Computed values

We ran HSE06 ΔSCF on r2SCAN geometries on interstitial H next to interstitial H in 2H-WSe2 (space group P63/mmc) (2H polytype, at the measured lattice, charge 0, atom: W with 6 Se at 2.50 to 2.53 Å, 4.9 Å from the defect) (remark: such values missed their lab check, which had only other elements) and found that its W 4f binding energy shift with respect to the pristine bulk is -0.03 eV.
We ran PBEsol ΔSCF on r2SCAN geometries on a complex of a vacancy on the sulfur sublattice and chlorine replacing sulfur (VS–ClS) in tungstenite (WS₂) (space group No. 194) (2H polytype, at the measured lattice, charge +1, atom: W with 4 S at 2.39 Å and 1 Cl at 2.43 Å, 2.4 Å from the defect) (remark: such values missed their lab check, which had only other elements; less sure, as charge may have moved towards the hole) and found that its W 4f binding energy shift with respect to the pristine bulk is 0.57 eV.